At the PET-OMat-S (machine-learned potential) level, GeLi2O6Te (R3, no. 146) (+2% biaxial strain in the (0001) plane, other dimensions held) shows a strain energy per atom of 7.415 meV per atom and a mean in-plane stress σ∥ (positive = tensile) of 5.820 GPa. According to PW91, AgAl2Mn (P4/mmm, no. 123) (on the lattice of MnNiAl2) has a magnetization M of 0.30 μ_B/atom. According to MACE-MPA-0+D3(BJ) (machine-learned potential), HfPtS4 (P2/m) has a G_Hill of 23.04 GPa, an E_VRH of 59.86 GPa and a Voigt-Reuss-Hill Poisson ratio ν_VRH of 0.299. At the PET-OMat-S (machine-learned potential) level, CoFeN2 (P-4m2) (+0.8% biaxial strain in the (001) plane) (remark: without LO-TO splitting) shows a top zone-centre optical mode of 607 cm-1.